We ran r²SCAN on GaCu4Sr2Ge3 (#115) and found that its spectral extent of optical hyperbolicity is 0.00 eV and its interband ε2 averaged over 800–2500 nm is 27.

We ran r2SCAN+U+rVV10 on TiNpCl6 (#12) and found that its net magnetic moment μ is 0.6 μB per atom.

When NiTlP3O9 (#146) is calculated with r2SCAN+U, the net magnetic moment μ is 0.1 μB per atom.

We ran r²SCAN on Al22Y3La3 (#8) and found that its Bader partial charge averaged over La sites is 1.18 e, its Bader partial charge averaged over Y sites is 1.53 e and its Bader partial charge averaged over Al sites is -0.37 e.